First-principles data

Q: What does GGA-PBEsol give for Mn2LaGeSi (I4mm) (no spin)?
A: The lattice parameter along the a axis is 4.019 angstrom, the length of lattice vector c is 10.29 angstrom, the ρ is 6.984 g/cm3 and the mean nearest-neighbour distance is 2.483 angstrom.

Task: estimate the LDA result for WVTa4 (Pmma) (remark: doubtful: it includes the strain energy of another functional's geometry).
Answer: total energy with respect to the Pmmm-ordered phase -3.760 meV atom⁻¹

Q: What does HISS give for InCd6Sb (I4/mmm)?
A: The atomic volume is 23.9 Å3/atom.

Task: estimate the M05 result for ZnTe (zinc telluride) (P6_422) (-3.6% biaxial strain in the (11-20) plane).
Answer: calculated minimum vertical band gap 1.852 eV
Experimentally, unstrained ZnTe (F-43m) has a band gap of 2.3 eV (300 K).

Task: estimate the r²SCAN result for Ir3Te2 (R32) (on the lattice of Pt3Te2).
Answer: mean nearest-neighbour distance 2.651 angstrom and ⟨dNN⟩ (Ir site, 8-fold coordination) 2.783 angstrom

Q: What does r²SCAN give for wurtzite cadmium(II) selenide (+4.5% shear strain between [0001] and [11-20])?
A: The hole effective mass mh* harmonically averaged over directions is 0.278 m_0, the elastic strain energy is 2.345 meV atom⁻¹ and the tangential stress is 0.578 GPa.
In experiments on unstrained CdSe (P63mc), the hole mass is 0.6 m_e (density-of-states).

Q: What does GGA-PBEsol give for Cu2Au8Mn (C2/m) (+0.75% biaxial strain in the (100) plane)?
A: The electronic density of states near the Fermi level (within about 0.4 eV) is 0.322 states/eV per atom, the near-EF spin polarization is -7.74 %, the highest spin magnetic moment among all atomic sites is 4.025 μ_B, the elastic strain energy is 0.611 meV atom⁻¹ and the mean in-plane normal stress in the tension-positive convention is 0.789 GPa.

Q: What does r²SCAN give for WSrF6 (Fm-3m)?
A: The ΔEf is -3.06 eV per atom.